HfTi3O8 in #8, +2.4% (010) biaxial strain | PBEsol (remark: doubtful) | mean electron effective mass 2.41 electron masses
GaAl2N3 in #71, uniaxially strained by +1.6% along [100], zero transverse strain | PBEsol+D3(BJ) | mean electron effective mass 0.37 electron masses
Ge2ZrTiO6 in #225 | PBEsol | mean electron effective mass 0.27 electron masses
GaHf2NbO8 in #82 | PBEsol | mean electron effective mass 1.50 electron masses
Zr3HfO8 in #115, -1% (001) biaxial strain | PBE | mean electron effective mass 0.87 electron masses
anatase-type tin dioxide in #141, (001) biaxial strain, ε_∥ = +2.4%, ε_⊥ = 0 | PBE+D3 | mean electron effective mass 0.22 electron masses [experiment: unstrained SnO2 (P42/mnm): electron mass 0.3 m_e (density-of-states)]
lonsdaleite (C) in P63/mmc, +1% biaxial strain in the (0001) plane | LDA | mean electron effective mass 0.38 electron masses [experiment: unstrained C (diamond, Fd-3m): electron mass 0.386 m_e (single crystal, conductivity, time-resolved cyclotron resonance)]
AlB7N8 in #8, at p = 1 GPa | vdW-DF-C09 | mean electron effective mass 1.79 electron masses